At the PBE0-D3(BJ) level, gaseous [In(NMe2)]2 shows a dipole moment of 0.38 D, a HOMO energy of -4.99 eV, a computed HOMO-LUMO gap of 3.43 eV, a zero-point energy of 424.1 kJ/mol, a standard entropy at 298 K of 480 J/(mol K) and a harmonic wavenumber of the strongest infrared band of 2955 cm-1.
At the PBE0-D3(BJ) level, gaseous BMe2(OSiMe3) shows a dipole moment of 1.04 D, a HOMO energy of -7.65 eV, a computed HOMO-LUMO gap of 7.36 eV, a zero-point energy of 507.0 kJ/mol, a standard entropy at 298 K of 473 J/(mol K) and a harmonic wavenumber of the strongest infrared band of 1375 cm-1.
At the PBE0-D3(BJ) level, gaseous GaMe2(GeH3) shows a dipole moment of 1.43 D, a HOMO energy of -7.04 eV, a computed HOMO-LUMO gap of 5.71 eV, a zero-point energy of 246.1 kJ/mol, a standard entropy at 298 K of 420 J/(mol K) and a harmonic wavenumber of the strongest infrared band of 771 cm-1.
According to PBE0-D3(BJ), gaseous Sn(nPr)4 has a dipole moment of 0.00 D, a HOMO energy of -6.94 eV, a computed HOMO-LUMO gap of 6.72 eV, a zero-point energy of 982.7 kJ/mol, a standard entropy at 298 K of 595 J/(mol K) and a harmonic wavenumber of the strongest infrared band of 3104 cm-1.
At the ωB97M-V without VV10//ωB97X-D3(BJ) level, gaseous ZrCl4(thf) (name: tetrachloro(tetrahydrofuran)zirconium) shows a dipole moment of 6.93 D.
At the ωB97M-V without VV10//ωB97X-D3(BJ) level, gaseous SnMe3(SiMe3) (name: trimethyl(trimethylsilyl)tin) shows a dipole moment of 0.79 D.
At the ωB97X-D3(BJ) level, gaseous Ta(SiH2Cl)(CH3)3Cl shows a dipole moment of 0.25 D.
According to ωB97M-V without VV10//ωB97X-D3(BJ), gaseous FSO3H (name: fluorosulfonic acid) has a dipole moment of 2.92 D.
At the scalar-relativistic r²SCAN level, an isolated pair of neutral Cd and Os atoms (lowest electronic state found, positive if the Os end is positive) shows a dipole moment (2.6 Å apart) of -0.28 D.
At the ωB97M-V without VV10//ωB97X-D3(BJ) level, gaseous AsF2Br (name: bromodifluoroarsine) shows a dipole moment of 2.23 D.
At the scalar-relativistic r²SCAN level, the Li + F system (two neutral atoms in free space) (lowest electronic state found, positive if the F end is positive) shows a dipole moment (0.05 Å apart) of 0.31 D, a dipole moment (0.07 Å apart) of 0.68 D, a dipole moment (0.1 Å apart) of 1.09 D, a dipole moment (0.125 Å apart) of 1.61 D, a dipole moment (0.15 Å apart) of 2.86 D and a dipole moment (0.2 Å apart) of 5.28 D.
At the PBE0-D3(BJ) level, gaseous SeMe(NEt2) shows a dipole moment of 1.70 D, a HOMO energy of -6.13 eV, a computed HOMO-LUMO gap of 5.81 eV, a zero-point energy of 462.2 kJ/mol, a standard entropy at 298 K of 413 J/(mol K) and a harmonic wavenumber of the strongest infrared band of 2959 cm-1.
According to scalar-relativistic r²SCAN, an isolated pair of neutral Mn and Mo atoms (lowest electronic state found, positive if the Mo end is positive) has a dipole moment (1.2 Å apart) of 0.61 D, a dipole moment (1.3 Å apart) of 0.23 D, a dipole moment (1.4 Å apart) of 0.33 D, a dipole moment (1.5 Å apart) of 0.44 D, a dipole moment (1.6 Å apart) of 0.51 D and a dipole moment (1.8 Å apart) of 0.51 D.
According to scalar-relativistic r²SCAN, an isolated pair of neutral He and B atoms (lowest electronic state found, positive if the B end is positive) has a dipole moment (2 Å apart) of -0.57 D, a dipole moment (2.2 Å apart) of -0.35 D, a dipole moment (2.4 Å apart) of -0.22 D and a dipole moment (2.6 Å apart) of -0.13 D.
At the ωB97M-V without VV10//ωB97X-D3(BJ) level, gaseous MoO(OEt) (name: ethoxooxomolybdenum) shows a dipole moment of 2.93 D.
At the PBE0-D3(BJ) level, gaseous NbCl5(PH3) shows a dipole moment of 3.62 D, a HOMO energy of -8.54 eV, a computed HOMO-LUMO gap of 4.64 eV, a zero-point energy of 89.0 kJ/mol, a standard entropy at 298 K of 454 J/(mol K) and a harmonic wavenumber of the strongest infrared band of 381 cm-1.